Simulation summary

| Formula | Symmetry | Case | Functional | Result |
|---|---|---|---|---|
| Al2AsIn6P7 | P3m1 | - | PET-OMAD-S (machine-learned potential) | C44 27.38 GPa; Poisson's ratio from the Hill-averaged bulk and shear moduli 0.293; Vickers hardness (empirical model) 4.793 GPa; aggregate compressional wave velocity VP 4.963 km/s; vt (polycrystal) 2.687 km/s; Debye temperature from elastic constants 307.7 K |
| SeTeZn2 | P3m1 | - | SevenNet-0 (machine-learned potential) | C44 11.52 GPa; Poisson's ratio from the Hill-averaged bulk and shear moduli 0.359; aggregate compressional wave velocity VP 3.514 km/s; vt (polycrystal) 1.648 km/s; Debye temperature from elastic constants 185.1 K |
| Bi2CoIn2Ni | R3m | - | PET-OMat-S (machine-learned potential) | C44 34.34 GPa |
| Si | Pm-3m | at 10 GPa | GFN1-xTB (tight binding) | C44 51.94 GPa |